First-principles data

Q: What does DD-PBE0 on HSE06 geometries give for an Ir_Ge center in argutite (germanium(IV) oxide) (charge 0, spin 1/2, about D2h symmetry)?
A: The combined contribution of all germanium atoms to the net spin magnetisation is -0.01 electrons, the combined contribution of all iridium atoms to the net spin magnetisation is 0.69 electrons and the combined contribution of all oxygen atoms to the net spin magnetisation is 0.31 electrons.